the silicon–iridium neutral-atom pair in isolation (lowest electronic state found) was studied in scalar-relativistic r²SCAN, where its HOMO energy at 0.6 Å equals -5.86 eV, its HOMO energy at 0.7 Å equals -6.00 eV, its HOMO energy at 0.8 Å equals -5.48 eV, its HOMO energy at 0.9 Å equals -4.89 eV, its HOMO energy at 1 Å equals -3.81 eV and its HOMO energy at 1.1 Å equals -4.06 eV. gaseous tBuOH (name: tert-butanol) was studied in B2GP-PLYP-D3(BJ)//ωB97X-D3(BJ), where its IE_v equals 10.33 eV and its adiabatic IP equals 9.62 eV. Within r²SCAN+rVV10, the reaction MoCl5 → MoCl4* + Cl* at a full inhibitor layer of 3-hexyne (bound by hexyne → C6H9* + ½ H2; 3.0 per nm²), less one molecule per cell, on bare Pt(111) slab (1.67 nm² cell) (remark: not checked against measurements) is found to have an energy change of reaction from isolated reactants to adsorbed products of -1.84 eV. Within optB88-vdW//r²SCAN+rVV10, the reaction O-H* + HfCp(NMe2)3 → O-Hf(C5H5)(NMe2)2* + HNMe2 (HfCp(NMe2)3 = (cyclopentadienyl)tris(dimethylamido)hafnium) at a full inhibitor layer of methanethiol (bound by MeSH + OH* → CH3S* + H2O; 3.3 per nm²) on amorphous HfO2 with 6.7 OH/nm² (1.19 nm² cell) (remark: not checked against measurements; a spectator ligand has slipped on or left its metal; one patch of a glass that a learned potential made; the top may be a constrained point on the way into the layer) is found to have a ΔETS (vs. separated reactants) of 0.51 eV, a surface reaction barrier starting from the adsorbed state of 1.77 eV and an inhibitor-induced shift in transition-state energy (inhibited minus uninhibited surface, each at its best site) of 2.24 eV. the gas-phase dissociation SnOI → SnI + O was studied in r²SCAN-D4//ωB97X-D3(BJ) (remark: not checked against measurements), where its bond dissociation energy (BDE) at 0 K equals 3.56 eV. Within r2SCAN, H diffusing interstitially in TaN [P-6m2] (at the highest saddle for diffusion along [001], H next to 1 N) (remark: rough, from a coarse k-mesh) is found to have a relaxation volume ΔV_rel of 2.3 Å³. Within harmonic transition-state theory on r²SCAN+rVV10//rev-vdW-DF2, the reaction cyclo[C(CH2CH3)(SiCl)CHCHCHCH]* → cyclo[C(CH2CH3)(Si)CHCHCHCH]* + Cl* on Si-terminated NiSi2(111) (remark: the same calculation in rev-vdW-DF2 missed its lab check on barriers) is found to have a log10 of the forward rate coefficient in s⁻¹ at 200 °C of 2.1, a log10 of the forward rate coefficient in s⁻¹ at 300 °C of 4.2, a log10 of the forward rate coefficient in s⁻¹ at 400 °C of 5.7 and a log10 of the reverse reaction rate per site in s⁻¹ at unit coverages and 300 °C of 3.1. Within r²SCAN+rVV10//rev-vdW-DF2, the CH2OH* → CHOH* + H* step on the Si-terminated IrSi(011) slab (axes b < a < c) (remark: the same calculation in rev-vdW-DF2 missed its lab check) is found to have an activation energy (Ea) relative to the adsorbed reactant state of 0.66 eV. Au2HfAl [Fm-3m] (r2SCAN structure) was studied in LAK + Boltzmann transport with a constant relaxation time (remark: the same calculation in r2SCAN missed its lab check on Hall coefficients for a constant mean free path; the lattice has imaginary phonons at 295 K in one or more functionals), where its 295 K ordinary Hall coeff. (low field, − for electrons, + for holes) equals -3.75 ×10⁻¹⁰ m³/C. Within transition-state theory on rev-vdW-DF2//r²SCAN+rVV10, the reaction O-H* + Ru(EtCp)2 → O-Ru(EtCp)* + EtCpH (Ru(EtCp)2 = bis(ethylcyclopentadienyl)ruthenium) at a full inhibitor layer of butyltrihydroxysilane (bound by Si(nBu)(OH)3 + H* → SiC4H11O2* + H2O; 2.8 per nm²), less one molecule per cell, on amorphous SiO2 with 4.1 OH/nm² (1.45 nm² cell, gas at 10 Pa) (remark: not checked against measurements; one patch of a glass that a learned potential made; the separated products may be too high; the slab has a lower form; with estimated vibrations) is found to have an Arrhenius activation energy for product desorption into the gas phase at 250 °C of 1.00 eV and a 250 °C desorption rate constant of the gaseous product, as log10(k/s⁻¹) of 8.1. Within PBEsol, In-doped rocksalt Al0.83Sc0.17N with 2.08% of the cation sites substituted (stress-free, one quasi-random Al39Sc8InN48 cell) (remark: the same calculation in r2SCAN+rVV10 missed its lab check) is found to have an energy difference from the wurtzite phase, E − E_wurtzite of 142.0 meV per formula unit. The reaction Si-H* + SiH3Me → Si-SiH2Me* + H2 (SiH3Me = methylsilane) on Si0.5Ge0.5(100)-(2×1), with one H on each dimer atom (1.22 nm² cell) was studied in HSE06-D3(BJ)//r²SCAN+rVV10 (remark: r2SCAN+rVV10 missed its lab check on barriers; one random arrangement of the alloy; other bonds change too), where its surface reaction barrier starting from the adsorbed state equals 2.16 eV and its ΔETS (vs. separated reactants) equals 1.79 eV.